| compound | space group | functional | shear modulus [GPa] | E [GPa] | Poisson's ratio (μ) | density [g cm⁻³] | B [GPa] | elastic anisotropy index Aᵁ |
|---|---|---|---|---|---|---|---|---|
| CH₃N₂ORb | Pbca | r²SCAN+rVV10 | 12.6 | 32.6 | 0.29 | 2.68 | 25.5 | 0.32 |